Simulation summary

1. amorphous Ga2O3, Ga atom (bonded to 4 O; to 5 O without the defect; 2.26 Å from the defect) at an O vacancy (charge 0; the missing O was bonded to 4 Ga; nearest metals Ga at 1.5 Å, Ga at 1.8 Å, Ga at 2.3 Å, Ga at 2.3 Å and Ga at 3.4 Å): DFT (r2SCAN) (remark: not checked against measurements; a learned potential made the glass; with the core hole its sign may differ) initial-state Ga 1s binding-energy shift (relative to its element's mean in the defect-free film) 0.34 eV, initial-state Ga 1s binding-energy shift (relative to the same atom without the defect) 0.27 eV
2. amorphous oxide with a metal composition of In:Ga:Zn = 1:3:2, Ga atom (bonded to 4 O; 3.50 Å from the defect) at an O vacancy holding one H (charge -1; as H on metal; the missing O was bonded to 2 In and 1 Ga; nearest metals In at 1.4 Å, In at 1.8 Å, Ga at 2.3 Å, Zn at 3.4 Å and Zn at 3.4 Å): DFT (r2SCAN) (remark: not checked against measurements; a learned potential made the glass; metals trap two of the electrons, and in HSE06 such forms are almost never as stable as charge +1; without the cell's charged background, about 0.2 eV higher per unit of positive charge; with the core hole its sign may differ) initial-state Ga 1s binding-energy shift (relative to its element's mean in the defect-free film) 0.09 eV, initial-state Ga 1s binding-energy shift (relative to the same atom without the defect) 0.15 eV
3. low-density amorphous InGaZnO4 (5.24 g/cm³), Ga atom (bonded to 4 O; 3.13 Å from the defect) at interstitial H (charge -1; as H on metal; nearest metals In at 1.7 Å, Ga at 3.1 Å, Ga at 3.5 Å, Zn at 3.7 Å and Ga at 3.7 Å): DFT (r2SCAN) (remark: not checked against measurements; a learned potential made the glass; usually not the lowest form at this charge; without the cell's charged background, about 0.2 eV higher per unit of positive charge; with the core hole its sign may differ) initial-state Ga 1s binding-energy shift (relative to its element's mean in the defect-free film) 0.27 eV, initial-state Ga 1s binding-energy shift (relative to the same atom without the defect) 0.14 eV
4. non-crystalline Ga-Zn oxide of metal composition Ga:Zn = 2:1, Ga atom (bonded to 6 O; 2.93 Å from the defect) at interstitial H (charge -1; as a hydroxyl; nearest metals Zn at 2.4 Å, Zn at 2.5 Å, Zn at 2.6 Å, Zn at 2.8 Å and Ga at 2.8 Å): DFT (r2SCAN) (remark: not checked against measurements; a learned potential made the glass; metals trap two of the electrons, and in HSE06 such forms are almost never as stable as charge +1; includes a lasting rearrangement of the glass; without the cell's charged background, about 0.2 eV higher per unit of positive charge; with the core hole its sign may differ) initial-state Ga 1s binding-energy shift (relative to its element's mean in the defect-free film) -0.56 eV, initial-state Ga 1s binding-energy shift (relative to the same atom without the defect) -0.25 eV